HSE06@PBE gives B1 BaS a calculated E$_{g}$^dir of 3.279 eV. Measurements on BaS (Fm-3m) find a smallest direct gap of 3.94 eV (NaCl structure, 2 K, at X).

r²SCAN+rVV10 predicts that Cd2SnSiN4 (Pc) (+4.5% shear strain between [010] and [001]) has a calculated E$_{g}$^dir of 0.843 eV.